Calculated properties

rev-vdW-DF2 gives an ordered monolayer of the carboxylic acid C7HF5O2 (R-COOH → RCOO* + H*, R = pentafluorophenyl, H* on a surface anion) on pristine α-Al₂O₃(0001) (remark: this kind of calculation missed its lab check; at one density or more, a surface atom has sunk, which raises the work function, and another form may be as low) a grafting density σ with minimum energy per molecule (σ = 2.04, 2.56 or 3.41) of 2.04 molecules/nm².